Simulation summary

| Compound | Case | Functional | Result |
|---|---|---|---|
| N2O adsorbed on the clean AlN(10-10) surface | molecular adsorption, coverage 1.08 nm⁻² | r2SCAN+rVV10 | minimum O-Al distance between adsorbate O and surface Al 1.80 Å; nearest adsorbate N–surface N bond distance 1.44 Å; largest N-O bond length change, adsorbed minus free molecule 0.184 Å; largest N-N bond length change, adsorbed minus free molecule 0.121 Å |
| CF3C(O)CHC(CF)O on the (001) face of Al/Cu-terminated η2-CuAl in the b < c < a setting | - | rev-vdW-DF2 | nearest surface Al distance from adsorbate O 1.76 Å; nearest surface Al distance from adsorbate C 2.10 Å; d_O–C of the adsorbed species 1.32 Å; r_max(C–C), adsorbate-internal bonds 1.53 Å; longest C-F bond length in the adsorbate 1.41 Å |